Simulation summary

With TASK, we obtain for a Si vacancy near the 4H-SiC/nitrided SiO2 interface, polar faces (1.3 Å into the 4H-SiC from interface 2, the C face, (000-1), of 4H-SiC against nitrided SiO2, at a site bonded to 2 C + 2 N) (remark: one site in one model; a metastable level in HSE06; the defect moves or rebonds away from this site; includes a wider rearrangement of the stack; not converged with the cell's size; the same calculation in HSE06 missed its lab check) a transition level above valence band of 4H-SiC (+2/+1) of 1.38 eV and a transition level above valence band of 4H-SiC (+1/0) of 0.98 eV.
Calculations on the Al2O3/4H-SiC(0001) interface with one nearby C atom replaced by Si (Al2O3 on C-face 4H-SiC(000-1), interface 2, 5.8 Å deep in the 4H-SiC, site with 4 Si neighbours) with TASK (remark: one site in one model; the same calculation in HSE06 missed its lab check) yield a transition level above valence band of 4H-SiC (+1/0) of 0.08 eV.